amorphous SiO2 with 1.4 free OH groups per square nanometre, ligand transfer O* + SOBr2 → O-SOBr* + Br*, which hands Br to a top Si atom (originally bonded to 4 O), 1.45 nm² cell by ωB97M-V//r2SCAN+rVV10 (remark: not checked against measurements; a lower path may exist; one patch of a glass that a learned potential made; the barrier may be largely the molecule's release from another site; the site is in a strained three-membered ring; the surface is metastable, as it has a lower form) => barrier height measured from the adsorbed state 2.08 eV, ETS relative to the separated reactants 1.14 eV, reverse barrier 2.36 eV, overall barrier height, max(Ej − Ei) for state j after state i 2.08 eV